Simulation summary

* rhombohedral PaTa$_6$Cl$_{18}$ (R$\bar{3}$): r2SCAN+rVV10 pressure derivative of the band gap 14.5 meV/GPa, theoretical V(dE_g/dV) -0.29 eV, theoretical direct band gap deformation potential ∂E$_g$,dir/∂ln V -0.17 eV, logarithmic volume derivative of the magnetic moment 0.01, modulus of hydrostatic compression 19.9 GPa
* trigonal Ca$_3$Bi$_2$ (P$\bar{3}$m1): r2SCAN+rVV10 pressure derivative of the band gap -262 meV/GPa, theoretical V(dE_g/dV) 6.50 eV, theoretical direct band gap deformation potential ∂E$_g$,dir/∂ln V 3.21 eV, modulus of hydrostatic compression 24.8 GPa